Calculated properties

When the (1 0 3) facet of ThCr2Si2-type SrRh2As2 is calculated with DFT (r2SCAN), the surface energy is 0.7 J m-2.